First-principles data

ordered In0.5Ga0.5Se (#160), pressure: 4 GPa
functional: SevenNet-0+D3(BJ) (machine-learned potential)
remark: without LO-TO splitting
highest optical phonon frequency at Γ: 278 cm-1